DFT results

| Formula | System | Method | Remark | Surface-normal component of the infrared intensity per cell [km/mol] |
|---|---|---|---|---|
| amorphous SiO2 slab bearing 4.1 OH per square nanometer of surface | band of the symmetric C-H stretch of CH3 bonded to N (2 modes per cell) at the reacting site after the step O-H* + O-Hf(C5H5)(NMe2)2* → (O)2Hf(C5H5)(NMe2)* + HNMe2 (earlier: HfCp(NMe2)3 binds at O-H and loses NMe2 as HNMe2), 1.5 nm² cell | r²SCAN+rVV10 | not checked against measurements; one small patch, and a learned potential made the glass; the product may have lower forms | 110 |
| H-terminated Si(110) (apart from the reaction site) | band of the wag of SiH2 bonded to Ge and Si (one mode per cell) at the reacting site after the step Si2H6(g) → Si2H5* + H* (at two bonded surface atoms (bare Ge and bare Ge)), 1.3 nm² cell | rev-vdW-DF2 | not checked against measurements; the product may have lower forms | 71 |